DFT results

| Compound | Space group | Theory | Remark | γ_surf [J m-2] |
|---|---|---|---|---|
| Bi₁₆SiO₄₀S₇(011̄) slab | No. 1 | r2SCAN | - | 0.50 |
| Cr₈ScY₇Te₈O₄₈(011̄2̄) slab | No. 2 | r2SCAN+U | may be polar | 1.33 |